First-principles data

non-crystalline InGaZnO4, O vacancy holding one H (charge 0; as H on metal; the missing O was bonded to 1 Ga and 2 Zn; nearest metals Zn at 1.8 Å, Ga at 1.9 Å, Zn at 2.0 Å, Zn at 2.7 Å and Zn at 3.3 Å) by LAK on r2SCAN geometries (remark: not checked against measurements; a learned potential made the glass; it may ionize in a larger cell; this form is never the stable one in HSE06) -> standard deviation of the whole ESR pattern from In, Ga and H hyperfine splittings 103.3 mT, standard deviation of the whole ESR pattern from In, Ga and H hyperfine splittings (without the nucleus that adds most) 7.1 mT, participation ratio of the spin (as a share of a cell of about 170 atoms) 0.034
amorphous Ga-Zn oxide (Ga:Zn = 2:1), O atom (bonded to 1 Ga and 2 Zn; 3.84 Å from the defect) at interstitial H (charge +1; as a hydroxyl; nearest metals Zn at 2.4 Å, Ga at 2.4 Å, Ga at 2.5 Å, Zn at 2.6 Å and Ga at 2.7 Å) by DFT-r2SCAN (remark: not checked against measurements; a learned potential made the glass; without the cell's charged background, about 0.2 eV higher per unit of positive charge; with the core hole its sign may differ) -> initial-state O 1s binding-energy shift (relative to its element's mean in the defect-free film) -0.53 eV, initial-state O 1s binding-energy shift (relative to the same atom without the defect) -0.08 eV
nickel monosilicide (NiSi) [Pnma, No. 62], phosphorus interstitial defect, alternative low-energy site, P replacing and ejecting Ni, coordinated by 3 Ni and 4 Si, displaced Ni host atoms, 0.54 Å from closest ideal Ni position by r2SCAN+rVV10 on rescaled r2SCAN geometries (remark: not checked against measurements; the lowest interstitial has a host atom off its site, which may take a high barrier to reach) -> relative energy (above r2SCAN's most stable site, which has P next to 5 Ni and 2 Si, one Si atom moved from its own site to a site of Ni, host Ni displaced off the lattice sites; without zero-point energy) 0.02 eV
bare Rh(111) substrate, ordered monolayer of the phosphonic acid C10H6F17O3P (R-PO(OH)2 → RPO3* + H2, R = 1H,1H,2H,2H-perfluorodecyl), areal density 3.22 nm⁻², 2-molecule supercell by rev-vdW-DF2 (remark: not checked against measurements) -> reaction energy per molecule (from the uncoated surface and the gas, negative if favourable) -1.51 eV, reaction energy per area (from the uncoated surface and the gas, negative if favourable) -4.8 eV/nm², work function of the uncoated surface 5.45 eV
clean InAs(110), reaction As4(g) → As4* (adsorption of a growth species), 1.57 nm² cell by rev-vdW-DF2//r2SCAN+rVV10 (remark: not checked against measurements) -> adsorption energy (negative if bound) -0.73 eV
elementary step Si(CH3)3(N(C(CH3)(NCH3))(CH3))* → Si(CH3)2(N(C(CH3)(NCH3))(CH3))* + CH3* on a Ni(111) slab by r2SCAN+rVV10//rev-vdW-DF2 (remark: not checked against measurements) -> reaction energy (each species adsorbed separately) -0.78 eV
diamond cubic silicon, complex formed by a nitrogen interstitial defect and a tin substitutional, net spin moment: 1 μB for charge 0, 0 μB for charge -1, metastable defect configuration for charge 0 by HISS + one-dimensional multiphonon theory with HSE06 coupling (remark: such values missed their lab check badly, and real capture can be far faster) -> direct multiphonon capture cross-section at 300 K (electron capture at charge 0) 7.7e-15 cm²
bare monoclinic ZrO2(-111), C atom (bonded to 3 H and Al, and to Zr of the surface) of intact adsorbed AlMe2Cl, coverage 0.75 per nm² by HSE06 ΔSCF on r2SCAN+rVV10 geometries (remark: not checked against measurements) -> core-level C 1s binding-energy shift (relative to C bonded to 3 H and Al in gaseous AlMe2Cl) -1.31 eV
MgZnSe2 [P-4m2], P on Mg's site, an ordered alloy, with the pure elements as reservoirs by DFT-HSE06 (remark: not checked against measurements) -> formation energy with Fermi level in mid gap 4.70 eV, most stable charge with Fermi level in mid gap 1 e, formation energy with Fermi level at valence band top (charge +3) 1.90 eV, formation energy with Fermi level at valence band top (charge +2) 2.48 eV, formation energy with Fermi level at valence band top (charge +1) 3.23 eV, formation energy with Fermi level at valence band top (charge 0) 5.04 eV
amorphous 1:3:6 indium-gallium-zinc oxide, O atom (bonded to 1 In and 3 Zn; 3.05 Å from the defect) at an O vacancy holding two H (charge 0; as two H on metals; the missing O was bonded to 4 Zn; nearest metals Zn at 1.8 Å, Zn at 2.1 Å, Zn at 2.4 Å, Zn at 2.8 Å and Ga at 3.4 Å) by LAK on r2SCAN geometries (remark: such values missed their lab check; a learned potential made the glass) -> quadrupole coupling C_Q of ¹⁷O -1.55 MHz
AlInP2 [P-4m2, No. 115], molybdenum substituting for indium by DFT-r2SCAN (remark: this charge state isn't settled) -> Bader charge of the Mo atom (defect charge 0) 1.01 e, Bader charge of the Mo atom (defect charge -1) 0.81 e
amorphous oxide of Ga and Zn in the atomic ratio 1:1, O atom (neighbours Ga at 1.92 Å (which has 4 O), Ga at 1.93 Å (4 O), Zn at 2.08 Å (4 O), Ga at 2.18 Å (5 O)), quenched sample no. 3, free of defects, convolved with a 1 eV broadening function, energies calibrated on the observed peak of ZnO by r2SCAN with a full core hole (remark: such values missed their lab check; a learned potential made the glass) -> onset of the O K-edge absorption (where the cross-section reaches 0.25 Mb) 533.29 eV, centroid of the O K-edge absorption (over 528 to 548 eV) 538.23 eV, peak energy of the O K-edge absorption (1st of 2 peaks) 535.1 eV, peak energy of the O K-edge absorption (2nd of 2 peaks) 537.2 eV
SiBrI3 adsorbed on Si-terminated ZrSi2(021) (axes c < a < b) by r2SCAN+rVV10//rev-vdW-DF2 (remark: the same calculation in rev-vdW-DF2 missed its lab check; an adsorbed state has a lower form, perhaps behind a barrier; some starts fell apart, so it may be short-lived) -> adsorption energy (negative if bound) -0.70 eV, formation energy (against HBr(g), SiH4(g), HI(g) and H2(g)) -3.54 eV
zirconium trialuminide (Al3Zr) [I4/mmm, No. 139], free-standing (110) slab, 0.71 nm thick,, D0_23, 5-layer slab, both surfaces Al-terminated, T = 300 K, transport along [1-1-1] by PBEsol on rescaled r2SCAN geometries (remark: not checked against measurements) -> ballistic conductance per width 4.59 G₀/nm, ballistic conductance per cross-sectional area 0.504 ×10¹⁵ S/m², ratio to the bulk's ballistic conductance per area 1.60, ratio to the bulk's conductivity (at the same constant relaxation time) 1.29
V_O near the Al2O3/Ge(001) interface, 2.5 Å into the amorphous Al2O3 from interface 1, the upper (001) face of Ge against Al2O3, total charge +1, reaction: H in the O vacancy → the vacancy + H on a nearby anion by DFT-r2SCAN (remark: one path at one site in one model; more than one step, with one saddle converged; only H's modes are counted, with one too many at the saddle; not checked against measurements) -> zero-point correction to the forward barrier (with hydrogen) 0.069 eV, zero-point correction to the forward barrier (with deuterium) 0.049 eV, zero-point correction to the reverse barrier (with hydrogen) -0.041 eV, zero-point correction to the reverse barrier (with deuterium) -0.029 eV, zero-point correction to the reaction energy (with hydrogen) 0.111 eV, zero-point correction to the reaction energy (with deuterium) 0.078 eV
the gas-phase ligand exchange HfH2Cl2 + BH3 → HfH3Cl + BH2Cl by collision-limit rate theory on r2SCAN-D4//ωB97X-D3(BJ) (remark: not checked against measurements; no saddle was found, and the real rate may be far lower; the pair may be trapped as a complex) -> log10 of an upper bound on the rate constant in cm³ molecule⁻¹ s⁻¹ (100 °C, high-pressure limit) -26.0, log10 of an upper bound on the rate constant in cm³ molecule⁻¹ s⁻¹ (200 °C, high-pressure limit) -22.3, log10 of an upper bound on the rate constant in cm³ molecule⁻¹ s⁻¹ (300 °C, high-pressure limit) -19.9, log10 of an upper bound on the rate constant in cm³ molecule⁻¹ s⁻¹ (400 °C, high-pressure limit) -18.2